At the transition-state theory on r2SCAN+rVV10 level, the reaction In(CH3)2* → InCH3* + CH3* (decomposition of an adsorbed fragment; the group's CH3 moves to a surface Si atom that is three or more bonds from its site, and its In atom bonds to a surface Si atom that is two bonds from its site) at the two atoms of one dimer (Si-In(CH3)2 and Si-CH3) on otherwise clean Si0.5Ge0.5(001)-2×1, strained to the lattice of Si (−2.0%) (2.36 nm² cell) (remark: this method missed its lab check on barriers; a state with two lone dangling bonds may have a lower, spin-polarized form; one random arrangement of the alloy) shows a log10 of the rate constant in s⁻¹ from the start of the path at 400 °C of 11.7, a log10 of the rate constant in s⁻¹ from the start of the path at 600 °C of 11.9, a log10 of the rate constant in s⁻¹ from the start of the path at 800 °C of 12.0 and a log10 of the rate constant in s⁻¹ from the start of the path at 1000 °C of 12.1.

At the transition-state theory on HSE06-D3(BJ)//r2SCAN+rVV10 with a ωB97M-V cluster correction level, the etch step (*Ge)2GeF2 + HF(g) + HF(g) → (*Ge)GeF3 + *GeH + HF(g) (HF breaking the Ge-Ge back bond, with a second HF as the proton's relay; once the site has reacted with 1 HF) on dimerized Ge(100)-(2×1) with one terminal Ge-H bond per dimer atom (computational cell spanning 1.28 nm² in the surface plane) (remark: r2SCAN+rVV10 missed its lab check on barriers; a lower path may exist) shows a log10 of the rate constant in s⁻¹ for reaction from the adsorbed state at 25 °C of -25.2, a log10 of the rate constant in s⁻¹ for reaction from the adsorbed state at 250 °C of -8.8 and a log10 of the rate constant in s⁻¹ for reaction from the adsorbed state at 600 °C of -0.1.

At the transition-state theory on HSE06-D3(BJ)//r2SCAN+rVV10 level, the etch step (*O)3Si(SH) + H2O(g) → (*O)2Si(OH)(SH) + *OH (H2O breaking the Si-O back bond) on (101)-oriented α-cristobalite SiO2 with 4.9 single surface silanol groups per square nanometer (computational cell spanning 1.63 nm² in the surface plane) (remark: r2SCAN+rVV10 missed its lab check on barriers) shows a log10 of the rate constant in s⁻¹ for reaction from the adsorbed state at 25 °C of -20.9, a log10 of the rate constant in s⁻¹ for reaction from the adsorbed state at 250 °C of -6.7 and a log10 of the rate constant in s⁻¹ for reaction from the adsorbed state at 600 °C of 0.8.

According to transition-state theory on HSE06-D3(BJ)//r2SCAN+rVV10 with a ωB97M-V cluster correction, the reaction N-SiBr3* + NH3 → N-SiBr2(NH2)* + HBr (co-reactant's ligand exchange; following N-H* + SiBr4 → N-SiBr3* + HBr; the grafted Si is bonded to one NH of the surface) on β-Si3N4(0001) with 6.0 NH2 and 6.0 NH per nm² (1.50 nm² cell) (remark: r2SCAN+rVV10 missed its lab check on barriers; the products lie above the transition state) has a log10 of the rate constant (s⁻¹) for reaction from the adsorbed state at 300 °C of 9.8 and a log10 of the rate constant (s⁻¹) for reaction from the adsorbed state at 400 °C of 10.4.

According to transition-state theory on r2SCAN+rVV10, the ligand transfer F* + SiCl(CH3)3 → Cl* + SiF(CH3)3, which hands Cl to a top Al atom (originally bonded to 3 O and 3 F) on fluorinated (0001)-oriented alpha-phase Al2O3, fluorine areal density 15.3×10¹⁴ cm⁻² (simulation cell with a 1.37 nm² cross-section parallel to the surface) (remark: this method missed its lab check on barriers; a lower path may exist; a surface atom is also pulled from its site) has a log10 of the rate constant (s⁻¹) from the adsorbed state at 150 °C of -19.6, a log10 of the rate constant (s⁻¹) from the adsorbed state at 250 °C of -13.2 and a log10 of the rate constant (s⁻¹) from the adsorbed state at 350 °C of -8.9.

According to transition-state theory on rev-vdW-DF2//r2SCAN+rVV10, the reaction NH3(g) → NH2* + H* (dissociative adsorption) at the two atoms of the upper terrace's last dimer (bare Si and bare Si) on clean Si(001)-2×1 with rebonded SB steps (4.73 nm² cell) (remark: r2SCAN+rVV10 missed its lab check on barriers; the steps were kept buckled, though a level form with spins is lower in some methods) has a log10 of the rate constant in s⁻¹ from the adsorbed state at 1000 °C of 9.3.